DFT results

With r²SCAN+U, we obtain for the (110) surface of CoO5Sn2 (Cmcm) (terminated by 2 O, with O beneath) an on-site magnetic moment μ of the outermost Co atoms of 2.55 μ_B.
Calculations on the (100) surface of CoRu (Pmma) (CoRu-terminated, with CoRu beneath) with DFT-r2SCAN yield an on-site magnetic moment μ of the outermost Co atoms of 1.87 μ_B and an on-site magnetic moment μ of the outermost Ru atoms of 0.47 μ_B.
Calculations on the (010) surface of Al7Fe2LaMg (Pbam) (Al-terminated, with LaAl2 beneath) with DFT-r2SCAN yield an on-site magnetic moment μ of the outermost Fe atoms of 2.23 μ_B.
Calculations on the (110) surface of Cu2Mn3O8 (C2/m) (O-terminated, with O and Cu beneath) with r²SCAN+U yield an on-site magnetic moment μ of the outermost Cu atoms of 0.61 μ_B and an on-site magnetic moment μ of the outermost Mn atoms of 2.50 μ_B.